Computed values

DFT (PBEsol) run on La3Se2S in P-3m1, neutral Se-on-S antisite, 24-atom cell, from the pure elements finished: formation energy = 0.5 eV
MACE-MPA-0 (machine-learned potential) run on Ag3Zn3In in P63/m, neutral Zn-on-Ag antisite, 28-atom cell, from the pure elements finished: formation energy = 0.2 eV